## (100)-oriented triclinic Hf7 O16 Ru1 surface (P1)
r2SCAN results
remark: may be polar
specific surface energy: 1.4 J/m²

## Pd9As8 (Fm-3m), (311) surface
r2SCAN+rVV10 results
specific surface energy: 0.9 J/m²

## BiScSiO5 (P21/c), (011) surface
r2SCAN results
specific surface energy: 0.9 J/m²

## (201)-oriented olivine-type calcium thiosilicate surface
r2SCAN results
remark: perhaps lowered by a distortion
specific surface energy: 0.6 J/m²

## (01-13)-oriented trigonal Al1 Au2 O2 surface (P-3m1)
r2SCAN results
specific surface energy: 1.2 J/m²

## Nb2S3 (P6322), (11-22) surface
r2SCAN results
remark: may be polar
specific surface energy: 1.4 J/m²

## SrY4Si3O13 (P21/m), (010) surface
r2SCAN results
specific surface energy: 1.2 J/m²

## In5Al7S18 (P1), (01-1) surface
r2SCAN results
specific surface energy: 0.5 J/m²

## (310)-oriented orthorhombic As6 Be1 Si3 Zn2 surface (Pna2<sub>1</sub>)
r2SCAN results
remark: may be polar
specific surface energy: 0.8 J/m²

## (101)-oriented orthorhombic As2 Co1 Fe1 Ta1 Ti1 surface (Pmn2<sub>1</sub>), NM calculation
PBEsol results
remark: may be polar
specific surface energy: 2.3 J/m²

## BiNiFeSbS2 (P21), (10-2) surface
r2SCAN+rVV10 results
specific surface energy: 0.8 J/m²

## SrRhO3 (Pnma), (011) surface
r2SCAN results
specific surface energy: 1.3 J/m²